- Al4NP2Sb (P1): HSE06 hybrid DFT calculated band gap 0.00 eV
- WAs2 (C2/m), +2.4% biaxial strain in the (001) plane, other dimensions held: DFT (PBEsol) calculated band gap 0.00 eV